Crystal & Space group & Case & Theory & Remark & Result \\
\hline
FeZnCa2O6 & R-3 & - & DFT-r2SCAN & - & Curie point Tc 27 K; mean-field critical temperature 28 K; TCW 28 K; bandwidth of spin-wave excitations 5.3 meV \\
Ag2MgO4 & I41/a & holes & HSE06 + SOC & - & absolute Seebeck coefficient S(T = 900 K) at doping level N = 1e+18 cm⁻³ 890 μV K⁻¹; absolute Seebeck coefficient S(T = 900 K) at doping level N = 1e+19 cm⁻³ 692 μV K⁻¹; absolute Seebeck coefficient S(T = 900 K) at doping level N = 1e+20 cm⁻³ 494 μV K⁻¹; absolute Seebeck coefficient S(T = 900 K) at doping level N = 1e+21 cm⁻³ 299 μV K⁻¹ \\
La3SbO3 & C2/m & V_O defect, Wyck. 4i, x/a = 0.31, y/b = 0, z/c = 0.59 & DD-RSH-CAM & - & (+1/0) CTL above the VBM 0.68 eV; (+1/0) CTL below the CBM 0.73 eV; (0/-1) CTL above the VBM 0.75 eV; (0/-1) CTL below the CBM 0.67 eV; (-1/-2) CTL above the VBM 1.11 eV; (-1/-2) CTL below the CBM 0.31 eV \\
VSr2N3 & C2/c & Vac_V defect & r2SCAN with HSE06 band edges & - & (0/-1) CTL above the VBM 1.77 eV; (0/-1) CTL below the CBM 0.77 eV \\
IrYLa2Sr & P4/mmm & - & DFT-r2SCAN & - & La-site Vzz -9.00 ×10²¹ V/m²; electric field gradient asymmetry η at the lanthanum nucleus 0.46 \\
cubic Laves phase Ir2Y & - & - & DFT-r2SCAN & - & Ir-site Vzz -21.8 ×10²¹ V/m²; electric field gradient asymmetry η at the iridium nucleus 0.00; modulus of the iridium nuclear quadrupole coupling e²Qq/h 430 MHz; highest ν_NQR(Ir) 215 MHz \\
In3PtCa2 & P6_3/mmc & - & DFT-r2SCAN & - & Pt-site Vzz -0.33 ×10²¹ V/m²; electric field gradient asymmetry η at the platinum nucleus 0.00 \\
CdCu2SiTeSe3 & Cm & Cr_Cu defect & DD-RSH-CAM & - & (+1/0) CTL above the VBM 1.18 eV; (+1/0) CTL below the CBM 0.60 eV \\
NaCeF4 & I41/amd & - & r2SCAN+U shifted to the HSE06 gap & - & direct absorption edge (α = 1 μm⁻¹) 4.65 eV; calculated blueshift of the absorption onset from the bandgap 0.04 eV; direct absorption edge (α = 10 μm⁻¹) 9.46 eV; optical absorption coefficient for vertical transitions at a wavelength of 589 nm 0.00 per μm; ideal solar cell efficiency for a 0.5 μm thick absorber with direct absorption only 0.0 % \\
β-GeS2 & P21/c & Sm on Ge's site, site 4e at 0.17 0.69 0.78 & r2SCAN+rVV10 with HSE06 band edges & 4f levels left out & (+3/+1) CTL above the VBM 0.65 eV \\
tetragonal InGaP2 (100) [zincblende (110)] covered by orthorhombic CoGe2 (110) & - & - & r2SCAN+rVV10 & - & interfacial dipole -0.20 eV \\
BaCl4 & P-1 & - & r2SCAN+rVV10 shifted to the HSE06 gap & - & V-number 18 \\
AuNiGe2 & P-3m1 & - & DFT-r2SCAN & - & Au-site Vzz -24.8 ×10²¹ V/m²; electric field gradient asymmetry η at the gold nucleus 0.00 \\
AlGaHgSe2S2 & C2 & - & r2SCAN+rVV10 & - & Hg-site Vzz -6.97 ×10²¹ V/m²; electric field gradient asymmetry η at the mercury nucleus 0.77; modulus of the mercury nuclear quadrupole coupling e²Qq/h 65.2 MHz; highest ν_NQR(Hg) 35.7 MHz \\
AuPt8Sr3 & R3m & 197Au Mössbauer spectrum & DFT-r2SCAN & - & quadrupolar splitting for Au -0.22 mm/s; Au-site Vzz -2.05 ×10²¹ V/m²; electric field gradient asymmetry η at the gold nucleus 0.00 \\
CoDy6Te2 & P-62m & - & r2SCAN+rVV10 & - & distance to the convex hull 10 meV/atom \\